Computed values

Y5AgSe8 (No. 82) by PET-MAD-S 1.6 (machine-learned potential) (remark: without LO-TO splitting) → highest zone-center phonon frequency 193 cm⁻¹
Ca2SiSe4 (No. 65) by SevenNet-l3i5 (machine-learned potential) (remark: without LO-TO splitting) → highest zone-center phonon frequency 323 cm⁻¹
Zr2AgNiCu2In2 (No. 115) by PET-OMat-S (machine-learned potential) (remark: without LO-TO splitting) → highest zone-center phonon frequency 211 cm⁻¹
ScBN2 (No. 160) by HSE06 (remark: without LO-TO splitting) → highest zone-center phonon frequency 1027 cm⁻¹
La2Rh2PdGe3 (No. 38) by PET-MAD-S 1.6 (machine-learned potential) (remark: without LO-TO splitting) → highest zone-center phonon frequency 231 cm⁻¹
Fe9Co2Pt (P4/mmm) by PBEsol (remark: without LO-TO splitting) → highest zone-center phonon frequency 309 cm⁻¹
tetragonal CaTiO3, ε_[110] = +1.5%, uniaxial by rigid-ion Morse (force field) (remark: without LO-TO splitting) → highest zone-center phonon frequency 894 cm⁻¹
PdCuSb4 (No. 123) by SevenNet-l3i5 (machine-learned potential) (remark: without LO-TO splitting) → highest zone-center phonon frequency 113 cm⁻¹